DFT results

Task: estimate the PET-OMat-S (machine-learned potential) result for ordered Zr₁.₅Ti₀.₅FeAl₃ in R3m, no. 160.
Answer: volume 16 Å³ per atom

Task: estimate the r2SCAN+SOC result for ordered Ge₀.₅Si₃.₅C in R3m, no. 160.
Answer: density of states within about 0.2 eV of the Fermi level 0.070 states/eV per atom

Q: What does HSE06+D3(BJ) give for SiSe₂ (silicon diselenide) in P-3m1, no. 164?
A: The calculated band gap is 1.1 eV.
Measurements on SiSe2 (phase not stated) find a band gap of 2.4 eV.

Task: estimate the SevenNet-0 (machine-learned potential) result for La2Ni8AlSi in Immm.
Answer: shear modulus (Hill average) 47.60 GPa, Young's modulus (Hill average) 126.9 GPa, Poisson's ratio (Hill average) 0.333, longitudinal speed of sound in a polycrystal 5.011 km/s, transverse speed of sound in a polycrystal 2.510 km/s and elastic Debye temperature 342.2 K

Task: estimate the MACE-MPA-0 (machine-learned potential) result for Rh2ZnGe in P4/mmm.
Answer: shear modulus (Hill average) 55.06 GPa, Young's modulus (Hill average) 149.6 GPa, elastic constant C11 245.9 GPa, elastic constant C12 151.9 GPa, elastic constant C13 139.7 GPa and elastic constant C33 229.5 GPa

Q: What does SCAN+rVV10 give for TaNb2Te6H3 in Cm?
A: The calculated band gap is 1.1 eV.

Task: estimate the MGGAC result for Ba₂La₂O₂S₃ in C2/m, no. 12 (remark: doubtful).
Answer: hole mass (harmonic mean over directions) 2.574 m_e

Task: estimate the HSE result for ordered KSrAs₀.₅P₀.₅ in P-4m2, no. 115.
Answer: calculated smallest direct gap 1.779 eV

Q: What does HSE give for AsBIn₃Sb₃ in R3m, no. 160?
A: The volume is 29 Å³ per atom.

Q: What does PBEsol+U give for EuMg2Au in Cmcm?
A: The density of states within about 0.4 eV of the Fermi level is 0.529 states/eV per atom, the spin polarisation near the Fermi level is 5.18 % and the largest spin moment on one atom is 6.762 μB.

Q: What does GGA-PBEsol give for TaNb3Co4Ge4 in P-43m?
A: The transverse speed of sound in a polycrystal is 3.424 km/s and the elastic Debye temperature is 460.6 K.

Q: What does HISS+SOC give for Ru3AgCu2 in P4/mmm?
A: The volume is 14 Å³ per atom.

Task: estimate the N12 result for chalcopyrite cadmium tin arsenide in I-42d, no. 122 ((110) plane strained biaxially by +1.6%).
Answer: volume 29 Å³ per atom

Task: estimate the TASK result for As₃Mg₂PPbSi in P1, no. 1.
Answer: electron effective mass 0.37 electron masses

Task: estimate the PET-OMat-S (machine-learned potential) result for IrLu in P6₃/mmc, no. 194.
Answer: lowest optical phonon at the zone centre (negative if imaginary) 75.49 cm⁻¹

Task: estimate the HSE result for ordered LuTa₀.₅Nb₀.₅Se₄ in P2, no. 3.
Answer: formation energy -1.2 eV per atom